Task: estimate the HSE06-D3(BJ) on r²SCAN+rVV10 geometries result for a bilayer of H-MoSeTe (Te-Mo-Se from the bottom) on H-MoSeTe (Se-Mo-Te from the bottom) in AbA CbC stacking (bottom-up stacking notation, uppercase anions) (remark: not checked against measurements; sensitive to the layer spacing, which this method didn't relax).
Answer: energy difference ΔE with respect to the AbA BaB stacking order 83.47 meV per unit cell

Task: estimate the LAK on r²SCAN geometries result for an In atom (bonded to 5 O at 2.05 to 2.23 Å) in amorphous phase of In-Ga-Zn-O with 10:1:1 cation stoichiometry (quenched structure 6, no defects) (remark: such values missed their lab check, which had only other elements; a learned potential made the glass).
Answer: QCC C_Q for In-115 327 MHz

Task: estimate the HSE06 result for interstitial O near the interface of amorphous HfO2 on amorphous In2O3 (5.0 Å into the amorphous In2O3 from interface 2, bonded to 2 In + 1 O at charge +2, bonded to 3 In at charge -2) (remark: one site in one model; one charge is only metastable; the glass itself may hold the carrier; includes a wider rearrangement of the stack; the defect moves or rebonds away from this site; not converged with the cell's size; this method missed its lab check).
Answer: thermodynamic transition level ε(0/-1) relative to the valence band maximum of amorphous In₂O₃ 2.61 eV, (0/-1) charge transition level below the CBM of amorphous In₂O₃ -0.57 eV, thermodynamic transition level ε(0/-1) relative to the valence band maximum of amorphous HfO₂ 2.69 eV, (0/-1) charge transition level below the CBM of amorphous HfO₂ 2.87 eV, thermodynamic transition level ε(0/-2) relative to the valence band maximum of amorphous In₂O₃ 2.08 eV and (0/-2) charge transition level below the CBM of amorphous In₂O₃ -0.04 eV

Task: estimate the B2GP-PLYP-D3(BJ)//ωB97X-D3(BJ) result for the gas-phase dissociative ionization e⁻ + GaMe2(iPr-amd) → GaMe2 + iPr-amd⁺ (rearranged) + 2 e⁻ (iPr-amd: N,N'-diisopropylacetamidinato) (remark: not checked against measurements).
Answer: 0 K thermochemical limit for the reaction 9.88 eV

Task: estimate the PBE0-D3(BJ)/SMD//B3LYP-D4 result for the H₃PO₄-facilitated splitting of the Si–N linkage of Si(NHSiH₃)(OH)₂-NHSiH₃ (a molecular model of silicon nitride) by water in aqueous media (3 added explicit waters, c(etchant) = 1 mol/L, along the associative path) (remark: this method missed its lab check; another of the molecules may react from a side branch more easily; ωB97M-V's Si-N barriers are far below those from measured etch rates).
Answer: activation free energy at 25 °C (largest rise from the reactants or any earlier minimum) 50.3 kJ mol⁻¹

Task: estimate the r2SCAN result for diffusion of Al along the Σ11 (332)[11̄0] symmetric tilt GB in fcc Cu (remark: this method missed its lab check; may depend on the cell's width).
Answer: activation energy difference relative to bulk diffusion, along the easiest direction -0.66 eV and activation energy in the easiest direction minus the bulk value, plus the segregation energy -0.78 eV

Task: estimate the r2SCAN result for manganese on Al sites in the NiAl(110) / Si-terminated 3C-SiC(111) coincidence interface (solute coverage 1 atom per 1.16 nm², 10:14 coincidence cell, 10.9° rotation, SiC strained 1.4% and -0.6%) (remark: not checked against measurements; an idealized interface, with no sites tried inside the SiC).
Answer: min E_seg vs. substitutional solute in bulk NiAl (E_seg < 0: segregation favored) -0.25 eV

Task: estimate the r2SCAN result for K at the Al position in GaAl₃P₄ [No. 215] (alloy with an ordered atomic arrangement).
Answer: Bader charge of the K atom in charge state 0 0.73 e and Bader charge of the K atom in charge state -2 0.71 e

Task: estimate the ωB97X-D3(BJ) result for the transition state of the gas-phase protolysis TaH3Cp2 + CH3C(O)OH → TaH3(CH3C(O)O)Cp + CpH (singlet path).
Answer: bond-breaking Ta···C distance 2.70 Å, Ta–C Mayer BO (bond being broken) 0.60, bond-breaking H···O distance 1.25 Å, H–O Mayer BO (bond being broken) 0.44, incipient Ta–O bond distance 2.01 Å and Mayer bond order of the developing tantalum–oxygen bond 0.63

Task: estimate the PBEsol result for the complex formed by a monovacancy and a substitutional Ga impurity in Ni (most stable configuration on the diffusion path) (remark: the same calculation in RPBE missed its lab check).
Answer: minimum principal component of the elastic dipole tensor (positive = expansive) -2.9 eV, intermediate principal elastic dipole component (sign convention: positive = expansive) -2.1 eV and highest principal component of the elastic dipole tensor, P_max (positive for expansion of the host) -1.5 eV

Q: What does optB88-vdW//rev-vdW-DF2 give for CH₃C(CH₂)NCH₂/NiSi(010) (Ni/Si-terminated, axis convention b < a < c) (remark: the same calculation in rev-vdW-DF2 missed its lab check on binding energies)?
A: The harmonic free energy of adsorption at 10 Pa and 200 °C is -1.92 eV, the harmonic free energy of adsorption at 10 Pa and 300 °C is -1.62 eV and the harmonic free energy of adsorption at 10 Pa and 400 °C is -1.31 eV.

Q: What does rev-vdW-DF2 give for CH₃CHI on Mo(110) with 5.3 preadsorbed Br atoms per nm² (slab area 1.12 × 10⁻¹⁴ cm² per cell) (remark: an adsorbed state may be short-lived)?
A: The largest C-H bond length inside the adsorbate is 1.11 Å, the intra-adsorbate C–C bond length is 1.49 Å and the C–I bond distance in the adsorbate is 2.08 Å.

Task: estimate the r2SCAN result for Si at the N position in TiTaN₂ [No. 141] (alloy with an ordered atomic arrangement) (remark: not checked against measurements).
Answer: dissolution energy of Si with bulk Si and N₂ as reference states 6.04 eV

Q: What does HSE06 give for the complex formed by Sc at the Zr position and C at the O position in monoclinic ZrO₂ (charge 0, spin 1/2, on the O site with 3 Zr at a mean 2.09 Å, about C1 symmetry, nucleus: C with 1 O at 1.41 Å, 3 Zr at 2.22 to 2.81 Å and 1 Sc at 2.30 Å, part of the defect and with the most spin) (remark: this charge is never the stable one)?
A: The principal ¹³C hyperfine coupling constant of smallest magnitude is 10.6 MHz, the A(¹³C) principal value (second largest in magnitude) is 19.3 MHz, the ¹³C hyperfine tensor eigenvalue with the largest absolute value is 191 MHz and the core contribution to A_iso(¹³C) is -67.8 MHz.

Task: estimate the r²SCAN+rVV10 result for the etch step (*N)2Si(OH)2 + H2O(g) + H2O(g) → (*N)Si(OH)3 + *NH + H2O(g) (H2O breaking the Si-N back bond, with a second H2O as the proton's relay; once the site has reacted with 1 H2O) on amorphous Si₃N₄ surface terminated with 4.3 NH₂ and 4.3 NH per nm² (at the Si atom initially bonded to two O (1.65, 1.66 Å) and two N (1.74, 1.74 Å), 1.74 Å bond cleaved, 1.16 nm² surface cell) (remark: not checked against measurements; its edge-sharing tetrahedra may be unusually reactive; one patch of a glass that a learned potential made; one site of one small amorphous model; the surface is metastable, as it has a lower form).
Answer: ΣE(isolated products) − ΣE(isolated reactants) -0.36 eV and adsorbed product complex energy with respect to the isolated reactants -0.76 eV

Task: estimate the DD-r²SCAN result for the complex formed by Ti at the Hf position and La at the Hf position in HfZrO₄ [No. 7] (ordered phase of the alloy, minimum-energy defect configuration at each q) (remark: the pair may not be bound; the supercell may bias an open shell's anisotropy; not checked against measurements).
Answer: P_min (q = -3, EF at VBM), lowest principal value of the elastic dipole tensor Pij (P > 0 for expansion) 17.0 eV, middle of the three eigenvalues of the elastic dipole P, charge state q = -3, Fermi level pinned at the VBM, P > 0 for expansion 27.8 eV and P1 in the -3 charge state for EF = Ev (elastic dipole principal values ordered P1 ≥ P2 ≥ P3, positive for dilatation of the crystal) 38.8 eV

Task: estimate the rev-vdW-DF2 result for a bilayer of GaSe-type Ga2SSe (Se-Ga-Ga-S from the bottom) on HfS2 sliding from AbC AbbA to AbC BccB stacking (sites lettered from the bottom, anions in capitals, strained to a common lattice) (remark: not checked against measurements).
Answer: cell parameter a 3.654 Å, change in the electrostatic potential jump, upper minus lower vacuum -18.9 mV and switchable out-of-plane polarization P_2D (half the absolute change in dipole per area) 0.084 pC/m

Q: What does r²SCAN-D4//ωB97X-D3(BJ) give for the gas-phase ligand exchange via proton transfer GaF₃ + (CH₃)₃CNH₂ → Ga((CH₃)₃CNH)F₂ + HF?
A: The enthalpy of reaction at 298 K is 21.5 kJ mol⁻¹.

Task: estimate the r2SCAN result for O at the As position in AlAs (charge -1, Cs symmetry, local vibrational mode: the 8th highest of 8, mostly of atoms other than the defect's O, in a phonon gap).
Answer: fractional contribution to the mode's kinetic energy from the larger contributor of 2 aluminum atoms 1.85 Å from the defect's oxygen 0.16, mode kinetic energy fraction on Al at 1.85 Å from the defect O atom (lower value of 2 such neighbors) 0.13, mode kinetic energy fraction on the top contributor of 3 nearby As atoms 0.11, fraction of the mode's kinetic energy on a nearby As atom (2nd largest contribution among 3 such atoms) 0.10, fractional contribution of the defect's oxygen atom to the kinetic energy of the mode 0.09 and fraction of the mode's kinetic energy on one Al atom 1.98 Å from the defect O atom 0.06

Q: What does r²SCAN+rVV10 give for the ligand transfer F* + SiHCl(CH3)2 → H* + SiFCl(CH3)2, which hands H to a top Hf atom (originally bonded to 5 F and 3 O) on fluorinated m-HfO₂(1̄11) with 18.3 F/nm² (periodic surface cell, 1.31 nm² in area) (remark: this method missed its lab check on barriers; the starting site has a lower form; the surface is metastable, as it has a lower form)?
A: The E(TS) − E(adsorbed state) is 1.13 eV, the transition-state energy relative to the separated reactants is 0.48 eV and the activation energy of the reverse reaction, measured from the adsorbed products is 0.24 eV.

Task: estimate the LAK on r²SCAN geometries result for a Zn atom (bonded to 4 O; 2.69 Å from the defect) at interstitial H (charge -1; as a hydroxyl; nearest metals Zn at 2.5 Å, In at 2.6 Å, In at 2.6 Å, Zn at 2.7 Å and In at 2.9 Å) in amorphous InZnO_x (In/Zn = 2/1) (remark: such values missed their lab check; a learned potential made the glass; it may ionize in a larger cell; metals trap two of the electrons, and in HSE06 such forms are almost never as stable as charge +1; includes a lasting rearrangement of the glass).
Answer: electric quadrupole interaction constant C_Q(⁶⁷Zn) 23.0 MHz

Q: What does r²SCAN with a full core hole give for an O atom (neighbours Ga at 1.81 Å (which has 4 O), Zn at 1.96 Å (4 O), Zn at 2.13 Å (6 O)) in amorphous GaZnO_x (Ga/Zn = 5/1) (no defects, quench #5, broadening = 1 eV, energy calibrated to expt. ZnO peak) (remark: not checked against measurements; a learned potential made the glass)?
A: The O K-edge absorption intensity at the top of peak 1 of 4 (as a cross section) is 0.95 Mb, the σ_abs at O K-edge peak 2 of 4 is 0.95 Mb, the O K-edge XANES intensity at the top of peak 3 of 4 (as a cross section) is 0.57 Mb and the O K-edge NEXAFS peak height (absolute cross section, 4th of 4 peaks) is 0.37 Mb.

Q: What does rev-vdW-DF2 give for the band of the rock of SiH3 bonded to Si (2 modes per cell) at the reacting site after the step Si2H6(g) → Si2H5* + H* (at two bonded surface atoms (bare Si and bare Ge)) on otherwise H-covered Si(110) (1.3 nm² cell) (remark: not checked against measurements; the product may have lower forms)?
A: The infrared intensity per cell for polarization perpendicular to the surface is 9.7 km/mol.

Task: estimate the HSE06 on r²SCAN+rVV10 geometries result for WS₂ [No. 194] (polytype 2H, shear plane (101̄0), shear direction [1̄21̄0], other σij = 0) (remark: past the first instability in r2SCAN+rVV10; on a coarse k-mesh that may miss the band edges).
Answer: Eg at the r2SCAN+rVV10 peak stress 1.31 eV

Q: What does ωB97X-D3(BJ) give for the gas-phase ligand exchange MoO2I2 + BCl3 → MoO2ClI + BCl2I?
A: The TS entropy at 298 K and 1 bar relative to separated reactants (singlet pathway, step 2 of 2) is -167.2 J/(mol K) and the zero-point vibrational energy (ZPVE) of the transition state relative to the separated reactants for singlet step 2 of 2 is -0.1 kJ mol⁻¹.

Q: What does RPBE on r²SCAN geometries give for interstitial Os in WC [P-6m2] (remark: not checked against measurements)?
A: The heat of solution of Os from bulk osmium is 11.57 eV.

Q: What does RPBE give for an unsaturated bond on a Ga atom bonded to three N atoms, close to the interface of SiO₂ on the polar faces of Al₀.₂₅Ga₀.₇₅N (0.6 Å into the Al0.25Ga0.75N from interface 1, the metal face, (0001), of Al0.25Ga0.75N against SiO2, total charge 0, reaction: among the atoms of Ga-Cl + H2O, a step that breaks Al-Cl and forms Al-O) (remark: one path at one site in one model; a more direct path may be much lower; may include a change elsewhere in the stack; not checked against measurements)?
A: The relative energy of the transition structure (zero: neutral passivated defect alone + gaseous H₂O) is 1.19 eV.

Q: What does RPBE//r²SCAN+rVV10 give for the ligand transfer F* + SiCl4 → Cl* + SiFCl3, which hands Cl to a top Ga atom (originally bonded to 5 F) on non-crystalline GaF₃ (periodic surface cell, 1.39 nm² in area) (remark: r2SCAN+rVV10 missed its lab check on barriers; one site of one small amorphous model)?
A: The E(TS) − E(adsorbed state) is 0.44 eV, the transition-state energy relative to the separated reactants is 0.73 eV, the activation energy of the reverse reaction, measured from the adsorbed products is 1.33 eV and the overall barrier including desorption (largest rise from any state to a later one) is 0.73 eV.

Q: What does r2SCAN give for interstitial O at the Σ3 (112)[1-10] symmetric tilt grain boundary in CsCl-type IrAl (most stable interstitial site, one solute atom per 0.88 nm²) (remark: not checked against measurements)?
A: The segregation energy relative to an interstitial site in bulk IrAl (negative = favourable) is -1.87 eV.

Task: estimate the r2SCAN result for grain boundary diffusion of H along the Σ3(111)[11̄0] symmetric tilt boundary of fcc Al (remark: this method missed its lab check).
Answer: E(substitutional H) − E(most stable H state there) 0.29 eV and relative stability of the H interstitial (energy above the lowest-energy H state there) 0.00 eV

Task: estimate the LC-ωPBE-D3(BJ)/SMD//B3LYP-D4 result for the acidic hydrolysis of Ge(OH)₃-OH at the Ge-O bond by H₃O⁺ in aqueous solution (3 added explicit waters, c(etchant) = 1 mol/L, along the associative path) (remark: this method missed its lab check; the change with temperature is unreliable; probably too high, as the hydronium must stay beside the bond).
Answer: log10 of the pseudo-first-order Eyring rate constant per bond in s⁻¹ at 80 °C and 1 mol/L etchant 3.6 and log10 of the pseudo-first-order Eyring rate constant per bond in s⁻¹ at 160 °C and 1 mol/L etchant 3.4

Task: estimate the LAK on r²SCAN geometries result for an O atom (bonded to 2 In, 1 Ga and 1 Zn at 1.81 to 2.47 Å) in amorphous phase of In-Ga-Zn-O with 3:2:1 cation stoichiometry (quenched structure 5, no defects) (remark: such values missed their lab check; a learned potential made the glass).
Answer: nuclear quadrupole coupling constant C_Q of ¹⁷O 3.05 MHz